DFT results

## Se-doped SiGe (F-43m, 3.7×10²⁰ cm⁻³, 1.56% of Si sites substituted), ordered alloy, neutral dopants in a periodic supercell, undoped r2SCAN lattice parameters, -43m site symmetry, without SOC
HSE06 on r2SCAN geometries results
remark: not checked against measurements
calculated band gap of the undoped host: 1.092 eV

## rutile GeO₂ (P42/mnm) with Hf/(Hf+Ge) = 2.08% (7.5×10²⁰ cm⁻³), non-SOC calculation, ordered array of neutral impurities, host at its undoped r2SCAN lattice constants
TASK on r2SCAN geometries results
remark: not checked against measurements
calculated band gap of the undoped host: 3.378 eV
calculated gap between the doped cell's filled and empty bands (at the sampled k-points): 3.490 eV

## monoclinic Ga₂O₃ (β phase, C2/m) with a substitutional Nb density of 6.3×10²⁰/cm³ (1.67% of the Ga lattice sites), neutral impurity under periodic boundary conditions, site surrounded by 6 O, site-symmetry group m (C_s), cell held at the undoped r2SCAN lattice, without spin-orbit coupling
TASK on r2SCAN geometries results
remark: not checked against measurements
calculated band gap of the undoped host: 4.060 eV

## Ti_Ga-doped α-Ga₂O₃ (R-3c) at 3.12% Ga-site occupancy (1.3×10^21 cm^-3), neutral dopant array, unrelaxed cell (undoped r2SCAN lattice), site symmetry 1, SOC off
LAK on r2SCAN geometries results
remark: not checked against measurements
calculated band gap of the undoped host: 3.834 eV

## bulk SiGe (F-43m) in which Mn substitutes for 6.25% of the Si (N_Mn = 1.5×10²¹ cm⁻³), non-SOC calculation, ordered alloy host at its undoped r2SCAN lattice constants, periodic neutral impurity array
HSE06 on r2SCAN geometries results
remark: not checked against measurements
calculated band gap of the undoped host: 1.091 eV

## 4H-SiC (P63mc) with V on 6.25% of the Si sites (3.0×10²¹ cm⁻³), periodic array of neutral dopants, site beside 4 C (quasi-cubic), at the undoped r2SCAN lattice, no spin-orbit coupling
DFT-r2SCAN results
remark: not checked against measurements
calculated band gap of the undoped host: 2.605 eV

## V-substituted 4H-SiC (P63mc, dopant concentration 7.6×10²⁰ cm⁻³, 1.56% of Si positions), neutral impurity under periodic boundary conditions, cubic-like (k) site surrounded by 4 C, site-symmetry group m (C_s), cell held at the undoped r2SCAN lattice, without spin-orbit coupling
HSE06 on r2SCAN geometries results
remark: not checked against measurements
calculated band gap of the undoped host: 3.136 eV